monoclinic ordered Sn0.5Ge2Si0.5N4 (Pm)
functional: PBE+D3(BJ)
remark: doubtful: it includes the strain energy of another functional's geometry
ΔH_f: -0.2 eV/atom

tetragonal AgLaTa2O7 (P4/mmm)
functional: GGA-PBE
remark: doubtful: it includes the strain energy of another functional's geometry
ΔH_f: -2.6 eV/atom